DFT results

compound & space group & method & result \\
\hline
rhombohedral BiCrO$_{3}$ & R$\bar{3}$c & r2SCAN+U & hole effective mass in the ab plane 1.4 m_0; hole effective mass along the c axis 1.7 m_0 \\
LiZrIrGe & F-43m & r²SCAN & average electron effective mass 0.82 m_0 \\
monoclinic Ba$_{2}$Bi$_{2}$CuZnF$_{14}$ & C2/c & r²SCAN & shortest Cu–F distance 1.90 Å; shortest Zn–F distance 1.92 Å; shortest Bi–F distance 2.20 Å; shortest Ba–F distance 2.64 Å \\
orthorhombic Sr$_{3}$Cu$_{3}$Zn & Cmcm & r²SCAN & Cu 3d orbital occupancy per atom 9.9; occupied Cu 3d band center relative to the Fermi level -2.94 eV; Zn 3d orbital occupancy per atom 10; occupied Zn 3d band center relative to the Fermi level -7.28 eV \\